First-principles data

rhombohedral TlBiTe2 (thallium bismuth ditelluride) in R-3m, (0001) slab by r2SCAN+rVV10 => valence band maximum below the vacuum level 4.27 eV
orthorhombic Na2AuAs in Cmcm, temperature: 300 by r2SCAN+rVV10 => κ_L,c(300 K) from DFT (r2SCAN) + phonon BTE 1.78 W/mK
orthorhombic Re5RuB2 in Amm2 by PBEsol => volume per atom 12.1 A^3/atom
alpha-magnesium silver antimonide(112) by r2SCAN+rVV10 (remark: may be polar) => surface energy γ 0.81 J m⁻²
orthorhombic Sc2ZrRu3 in Cmmm by r2SCAN => magnetic moment per atom 0.00 Bohr magnetons per atom
triclinic MnV5O12 in P1 by r2SCAN+U => energy relative to competing phases 33 meV per atom
rhombohedral CdSc8Hf3Zr4N16 in R3m by r2SCAN => bulk modulus B 230 GPa
tetragonal ZnBeSe2 in P-4m2, temperature: 300, grain: 20 by Boltzmann equation in PET-MAD, on a structure that the potential relaxed and DFT didn't => average phonon thermal conductivity at 300 K from Boltzmann transport with an ML potential 25.02 W/mK, lattice thermal conductivity (LTC) along the highest-LTC direction, MLFF-based BTE, 300 K 27.67 W/mK, lattice thermal conductivity along the least conductive direction at 300 K (BTE, machine-learned potential) 19.72 W/mK, κ_L,max/κ_L,min at 300 K (MLIP, BTE) 1.40, Tr(κ_L)/3 of the isotope-pure crystal at 300 K from the phonon Boltzmann equation with an ML interatomic potential 27.81 W/mK, avg. phonon linewidth/frequency (300 K, BTE, ML potential) 0.50 %